Ta-Nb-W-Mo compound Ta2Nb2W7Mo (No. 156), neutral Nb vacancy defect (14-fold site), 36-atom cell, from the pure elements | rMS-RPBEl (remark: doubtful: it includes the strain energy of another functional's geometry) | defect formation energy 4.57 eV
Ga5InP4As2 (No. 21), neutral Ga vacancy defect (site 2 of 3), 24-atom cell, from the pure elements | r2SCAN+D3(BJ) | defect formation energy 4.17 eV
WC-type ZrSe (P-6m2), neutral O interstitial, 54-atom cell, Se-rich | GGA-PBEsol | defect formation energy -3.70 eV
yttrium indium nitride (YIn3N4) (No. 221), neutral In on the Y site, 32-atom cell, from the pure elements | GGA-PBEsol | defect formation energy 3.51 eV
Ti-Ta-Nb-Ru compound Ti3Ta2NbRu6 (No. 107), neutral Ti on the Ru site (site 2 of 3), 24-atom cell, from the pure elements | r2SCAN-L (remark: doubtful: it includes the strain energy of another functional's geometry) | defect formation energy 0.10 eV
Zr-Zn compound ZrZn3 (No. 194), neutral Zn on the Zr site, 24-atom cell, Zn-rich | HSE (remark: doubtful: it includes the strain energy of another functional's geometry) | defect formation energy 0.88 eV
Zr-Ta-Ir compound ZrTa2Ir9 (No. 123), neutral Ir vacancy defect (site 3 of 4), 24-atom cell, from the pure elements | PET-OMat-S (machine-learned potential) | defect formation energy 3.06 eV
zirconium niobium carbide (Zr2Nb2C3) (No. 160), neutral Nb vacancy defect (3-fold site), 28-atom cell, from the pure elements | r²SCAN | defect formation energy 3.49 eV
Sr-Cu compound SrCu (No. 62), neutral B in an interstitial position, 32-atom cell, Cu-rich | r²SCAN | defect formation energy 1.18 eV
ordered Sn0.5Ge0.5Te (No. 6), neutral Te vacancy defect (site 4 of 4), 32-atom cell, from the pure elements | HSE (remark: doubtful: it includes the strain energy of another functional's geometry) | defect formation energy 1.69 eV
In7NP6 (No. 44), neutral In vacancy defect (site 4 of 4), 28-atom cell, from the pure elements | HSE (remark: doubtful: it includes the strain energy of another functional's geometry) | defect formation energy 4.33 eV
FeSr2O3F (No. 107), neutral O vacancy defect (next to 1 Fe), 28-atom cell, from the pure elements | GGA-PBEsol (remark: doubtful) | defect formation energy 4.71 eV